First-principles data

[DFT (r2SCAN)] Mg2Au (space group Pnma, No. 62), (010) face: work function = 3.90 eV
[hybrid DFT (HSE06)] alpha-cristobalite SiO2 (space group P41212): calculated band gap = 7.63 eV [experimental value: SiO2 (phase not stated): band gap = 9.0 eV (300 K)]
[VASP (PBE)] NV defect (q = −1) in 3C-SiC with one Sn atom in a back position and strain components of −0.5%, −0.5% and −0.5%: zero-field splitting D = 1565 MHz, contact coupling a of ¹³C at C1 = 64.3 MHz, dipolar coupling b of ¹³C at C1 = 21.1 MHz
[our DFT code (r²SCAN, Freysoldt)] F on a 3-fold site in a 2 nm HfO2 film over a 1.07 nm SiO2 interfacial layer with a +0.4 V dipole layer: binding energy = 0.000 eV, log10 of the threshold drift in mV = -0.862, log10 of the gate leakage in A/cm² = -2.65, log10 of the telegraph noise in µV = 1.88
[hybrid DFT (HSE06)] BaPb2O5 (space group C2/c): calculated band gap = 1.82 eV
[DFT (r2SCAN)] Mo4As (space group P4/nmm, No. 129): density = 9.66 g/cm³, energy above competing phases = 121 meV/atom, cohesive energy = 5.10 eV/atom, states at Fermi level = 0.65 per eV per atom
[r²SCAN+rVV10] Rh8Sn13Te12 (space group R-3, No. 148): magnetic moment = 0.00 μB/atom
[DFT (r2SCAN)] NdAuO2 (space group P63/mmc, No. 194) (remark: 4f levels left out): calculated least direct gap = 3.03 eV
[DFT (r2SCAN)] Si: the Si(001) surface with 1 B, 1 P and 1 H added, and 1 Si removed, structure 84df16: energy from the start = -1.53 eV
[hybrid DFT (HSE06)] K2TiTeO6 (space group Fm-3m, No. 225): calculated band gap = 3.08 eV
[DFT (r2SCAN)] orthorhombic Sc2Mo3O12: density = 3.06 g/cm³, energy above competing phases = -67 meV/atom, cohesive energy = 6.14 eV/atom
[PET-OMat, on slabs that it relaxed and DFT didn't] BaCdOS (space group P63mc): mean surface energy of the equilibrium shape, from slabs that a learned potential alone relaxed = 0.47 J/m², share of the equilibrium shape on its main form of face, from slabs that a learned potential alone relaxed = 64 %, flatness of the equilibrium shape, from slabs that a learned potential alone relaxed = 1, elongation of the equilibrium shape, from slabs that a learned potential alone relaxed = 2.28, sphericity of the equilibrium shape, from slabs that a learned potential alone relaxed = 0.86
[r²SCAN+rVV10] SrLaSe3 (space group P21/c, No. 14): calculated band gap = 0.70 eV
[DFT (r2SCAN)] Pt5Sn (space group P-62m, No. 189): volume = 16.0 Å³/atom
[r²SCAN+rVV10] GdZrSb (space group I4/mmm): density = 8.02 g/cm³, energy above competing phases = -4 meV/atom, cohesive energy = 5.30 eV/atom, states at Fermi level = 0.61 per eV per atom
[DFT (PBE)] CsAu4Sn5 (space group P-6m2, No. 187): formation energy = -0.20 eV/atom
[hybrid DFT (HSE06)] NaTl2YCl6 (space group I4/m, No. 87): calculated least direct gap = 5.22 eV
[DFT (r2SCAN)] NpHg2Cd2 (space group C2/m, No. 12): density = 11.62 g/cm³, energy above competing phases = 40 meV/atom, cohesive energy = 1.66 eV/atom, states at Fermi level = 0.53 per eV per atom
[DFT (r2SCAN)] La2TeF4 (space group R-3m, No. 166): formation energy = -3.90 eV/atom
[hybrid DFT (HSE06)] NaTmF4 (space group I41/amd, No. 141) (remark: 4f levels left out): calculated least direct gap = 9.42 eV
[HSE (33% exact exchange) defect energies in mass action] GaSb grown at 700 °C (anion share 1) with Zn at a doping level of 10^19 cm⁻³ (remark: in holes, at the solubility limit): log10 of the doping limit per cm³ = 20.47
[r²SCAN+rVV10] LiGaI2 (space group P21/m, No. 11), (001) face: surface energy = 0.07 J/m2
[our DFT code (LDA)] TaC/1.8 nm HfO2/0.5 nm SiO2 gate stack (cap plane: 2 Y, contact plane: 4 Hf): threshold voltage = -0.229 V, log10 of the gate leakage = -0.562 A/cm², effective work function = 3.97 eV, work of separation = 6.53 J/m²
[VASP (PBE)] gold in iridium at +1.5 GPa and 800 °C (remark: positive pressure is hydrostatic tension): exchange barrier = 1.13 eV, attempt frequency = 2.34 THz, activation energy of the solute's diffusion = 3.68 eV, log10 of the solute's D in cm²/s = -19.63